First-principles data

* the aqueous cleavage of the In-O bond of In(OH)2(H2O)-OIn(OH)2(H2O) (a cluster model of In2O3) by HO2⁻ (keeping its O-O bond), 3 further explicit waters, etchant at 1 mol/L, a path on which the metal first binds the new group: ωB97M-V/C-PCM//B3LYP-D4 (remark: this method missed its lab check; in ωB97M-V/SMD it lies below a neighboring minimum, so is no barrier from that side; includes the metal's uptake of water; the metal may hold too few waters; forms with a further bridge, which can be much lower, were left out) ΔG of TS2 vs. separated reactants (H transfer, 25 °C) -108.6 kJ mol⁻¹
* wet HF etch of the Si-O bond in Si(OH)₃-OSi(CH₃)₃, a cluster representing a silylated oxide or low-k film, explicit solvation by 3 further H2O, 1 mol dm⁻³ etchant, by an associative mechanism: PBE0-D3(BJ)/SMD//B3LYP-D4 (remark: this method missed its lab check; in ωB97M-V/SMD it lies below a neighboring minimum, so is no barrier from that side) ΔG of TS2 vs. separated reactants (H transfer, 25 °C) 46.0 kJ mol⁻¹